Simulation summary

When ScAgSi (P-6m2) is calculated with DFT-HSE06, the density of states within about 0.2 eV of the Fermi level is 0.373 states/eV per atom, the mean Fermi velocity is 6.394 10⁵ m/s, the shear modulus (Hill average) is 59.23 GPa, the Young's modulus (Hill average) is 149.4 GPa, the elastic constant C11 is 213.0 GPa and the elastic constant C12 is 84.49 GPa.

When RhCa$_2$Si (Amm2) is calculated with LAK, the density of states within about 0.2 eV of the Fermi level is 0.463 states/eV per atom and the mean Fermi velocity is 4.354 10⁵ m/s.

We ran DFT-HSE06 on Ti$_2$YN$_3$ (I4/mmm) (same cell size and shape as YZr$_2$N$_3$) and found that its density of states within about 0.2 eV of the Fermi level is 0.298 states/eV per atom.

When AlSr (P6$_3$/mmc) is calculated with DFT-HSE06 (remark: doubtful), the density of states within about 0.2 eV of the Fermi level is 0.333 states/eV per atom.

We ran LAK on TiWSi$_2$ (P4mm) and found that its density of states within about 0.2 eV of the Fermi level is 0.426 states/eV per atom and its mean Fermi velocity is 5.808 10⁵ m/s.

When Ta2Se (P4/nmm) is calculated with HSE12+SOC, the density of states within about 0.2 eV of the Fermi level is 0.383 states/eV per atom.

We ran rSCAN on TiZn2Sb (I-4m2) (on the lattice of ZrZn2Sb) and found that its density of states within about 0.2 eV of the Fermi level is 0.514 states/eV per atom and its mean Fermi velocity is 3.837 10⁵ m/s.

When TiZrHfTe$_6$ (P312) is calculated with OFR2, the density of states within about 0.2 eV of the Fermi level is 0.352 states/eV per atom.

We ran DFT (LDA) on BaCuAs (P-6m2) (on the lattice of BaCuP) and found that its density of states within about 0.2 eV of the Fermi level is 0.360 states/eV per atom and its mean Fermi velocity is 2.467 10⁵ m/s.

When SrAuCuGe2 (I-4m2) (+2.25% biaxial strain in the (001) plane, other dimensions held) is calculated with DFT-PBEsol, the density of states within about 0.2 eV of the Fermi level is 0.325 states/eV per atom, the energy relative to the unstrained cell is 10.19 meV/atom and the mean in-plane stress, positive in tension is 3.552 GPa.

We ran DFT-HSE06 on CuCaGeSi$_2$ (I4mm) and found that its density of states within about 0.2 eV of the Fermi level is 0.171 states/eV per atom.

When Al$_3$Ti (Pmmm) (same cell size and shape as NiAl$_3$) is calculated with SG4, the density of states within about 0.2 eV of the Fermi level is 0.518 states/eV per atom, the mean Fermi velocity is 3.377 10⁵ m/s, the Drude plasma energy (mean over directions) is 4.009 eV and the resistivity times mean free path, ρλ (mean over directions) is 14.85 10⁻¹⁶ Ω m².